Computed values

compound, space group, system, functional, calculated band gap [eV]
ordered Mg0.4Zn0.6S0.8Se0.2, I-4m2, "(100) slab, 5.8 Å film", optPBE-vdW, 2.13